Computed values

At the r2SCAN with HSE06 band edges level, the 3C-SiC(110)/PtTe2 interface (remark: this method failed its lab check) shows an electron barrier of 0.71 eV and a hole barrier of 1.51 eV.